Relaxed structures from a DFT study of Si on Hf's site next to a vacancy of Hf in HfSiO4 (I41/amd)

They can include metastable forms, forms that only their symmetry keeps from distorting, and reference structures, such as a clean host or a free molecule. Many lattices were held, and may come from another functional. Learned potentials proposed many of the starting structures, and made any amorphous part.

A supercell with the defect (28 Hf, 120 O and 31 Si atoms, net moment 2 μB), relaxed in HSE06:
179
Lattice="9.8718 3.2906 8.9562 3.2906 -9.8718 -8.9562 -3.2906 9.8718 -8.9562" pbc="T T T"
Si 0.077 1.462 -15.628
O 1.33 -1.686 -15.044
O 1.24 1.453 -14.516
Hf 3.31 1.64 -14.104
O 3.377 -0.428 -13.732
O 0.062 3.686 -13.105
Si 3.321 -1.651 -12.666
Hf 0.01 1.605 -12.658
O 2.08 -4.93 -12.271
O 4.517 1.637 -12.251
O 2.087 1.653 -12.237
O 2.089 -1.621 -11.608
O 4.526 -1.615 -11.576
Si 3.288 -4.938 -11.164
Si 3.306 1.658 -11.17
Hf 0.004 4.91 -11.208
O 6.539 2.867 -10.851
O -0.004 0.428 -10.772
O 6.638 0.437 -10.77
O -0.004 2.851 -10.772
O 3.314 -3.646 -10.148
O 3.304 0.45 -10.091
O 3.318 2.876 -10.101
O 3.251 -6.034 -10.008
Hf 3.295 -1.627 -9.7
Si 0.004 1.639 -9.685
Si 6.535 1.679 -9.75
Hf 3.305 4.949 -9.698
O 1.196 -1.642 -9.3
O 5.394 -1.627 -9.284
O 1.212 4.933 -9.288
O 5.426 4.936 -9.312
O -1.229 4.96 -9.276
Si 8.856 3.228 -8.964
O 7.824 1.948 -8.726
O -1.25 8.277 -8.693
O 5.403 -4.916 -8.609
O 5.397 1.62 -8.623
O 1.224 1.653 -8.617
Hf 3.315 -4.917 -8.3
Si 6.603 -1.624 -8.206
Hf 3.301 1.647 -8.204
Si -0.001 4.944 -8.205
Si 6.558 4.874 -8.175
O 3.865 -7.201 -7.763
O 3.289 -2.864 -7.822
O 3.292 -0.435 -7.795
O 3.325 3.732 -7.798
O 3.295 6.149 -7.805
O 9.726 3.491 -7.642
O 6.63 6.135 -7.179
O 6.599 -2.836 -7.125
O 6.618 -0.405 -7.132
O 0 3.733 -7.125
O 6.522 3.703 -7.055
O -0.031 6.176 -7.146
Hf 6.583 -4.907 -6.706
Si 3.292 -1.66 -6.731
Hf 0 1.651 -6.683
Si 3.3 4.943 -6.715
Hf 6.61 1.63 -6.626
Hf -0.057 8.221 -6.636
O 2.119 -5.067 -6.357
O 4.529 -4.93 -6.307
O 4.511 1.636 -6.343
O 2.088 1.653 -6.322
O 2.079 8.233 -6.318
O 4.505 8.238 -6.31
O 8.517 1.577 -6.102
O 2.078 -1.661 -5.65
O 4.505 -1.675 -5.651
O 8.688 5.01 -5.705
O 8.643 -1.638 -5.639
O 2.083 4.933 -5.641
O 4.515 4.982 -5.639
Si 3.311 1.643 -5.262
Si 3.308 -4.98 -5.243
Hf 6.568 -1.644 -5.211
Si 9.857 1.607 -5.234
Hf 0.014 4.914 -5.193
Hf 6.578 4.933 -5.216
Si 3.285 8.23 -5.231
O 6.581 7.002 -4.86
O 6.578 -6.147 -4.761
O 6.578 -3.714 -4.811
O 0.01 0.441 -4.827
O 6.474 0.412 -4.756
O 0.014 2.855 -4.817
O 6.519 2.861 -4.751
O 0.084 6.993 -4.77
O 3.258 -3.753 -4.166
O 9.793 -3.701 -4.183
O 3.353 0.417 -4.2
O 3.367 2.873 -4.202
O 9.868 0.409 -4.095
O 9.82 2.835 -4.116
O 3.27 7.018 -4.146
O 3.299 9.439 -4.141
Hf 3.264 -1.659 -3.769
Si 6.593 8.201 -3.76
Si 6.576 -4.918 -3.714
Hf 9.881 -1.631 -3.698
Si -0.002 1.645 -3.68
Si 6.554 1.636 -3.69
Hf 3.279 4.952 -3.735
O 5.343 -1.676 -3.309
O 1.21 -1.603 -3.336
O 7.783 -1.643 -3.313
O 1.21 4.919 -3.312
O 7.796 4.927 -3.344
O 5.368 4.953 -3.323
O 1.318 1.648 -2.769
O 7.818 8.125 -2.695
O 5.367 8.153 -2.694
O 5.362 -4.911 -2.633
O 7.784 -4.901 -2.635
O 5.364 1.646 -2.577
O 7.777 1.619 -2.622
Hf 3.244 1.671 -2.378
Hf 9.9 -4.928 -2.334
Hf 9.875 1.634 -2.257
Si 6.566 -1.647 -2.238
Si 6.585 4.928 -2.25
Hf 3.302 8.228 -2.242
O 3.257 -0.417 -1.863
O 3.256 3.741 -1.871
O 3.279 -2.87 -1.833
O 9.901 -2.884 -1.804
O 9.861 -0.447 -1.811
O 3.304 6.164 -1.825
O 6.604 10.153 -1.36
O 6.549 -0.429 -1.159
O 6.581 3.706 -1.174
O 6.598 6.13 -1.161
O 6.576 -2.851 -1.146
Si 3.359 -1.628 -0.808
Si 3.298 4.932 -0.763
Hf 6.593 8.234 -0.817
Si 9.871 -1.661 -0.734
Hf 6.578 1.639 -0.745
O 4.031 1.666 -0.39
O 8.624 1.641 -0.326
O 4.546 8.26 -0.311
O 11.171 -5.306 -0.186
O 8.647 -1.655 0.336
O 4.5 -1.629 0.32
O 1.498 2.008 0.283
O 4.515 4.915 0.311
O 8.657 4.925 0.342
O 11.073 -1.621 0.355
Si 9.859 1.646 0.741
Hf 6.579 4.932 0.729
Hf 6.572 -1.649 0.754
Si 3.066 1.723 0.883
O 6.508 0.443 1.122
O 6.492 2.843 1.127
O 6.583 7 1.156
O 6.593 9.459 1.209
O 3.163 0.413 1.825
O 9.866 0.432 1.823
O 9.866 2.862 1.82
O 3.333 2.875 1.965
Hf 9.886 -1.645 2.225
Si 6.54 1.64 2.223
Si 6.581 8.146 2.284
O 7.78 4.931 2.64
O 5.358 4.957 2.616
O 5.353 1.6 3.326
O 7.776 1.653 3.273
O 7.804 8.21 3.326
Hf 9.864 1.672 3.722
Si 6.558 4.945 3.707
O 9.912 -0.444 4.13
O 6.496 3.712 4.755
Hf 6.594 1.644 5.19
O 8.652 1.625 5.579
O 8.515 4.942 6.12
Si 9.857 1.579 6.695
O 9.729 2.892 7.658
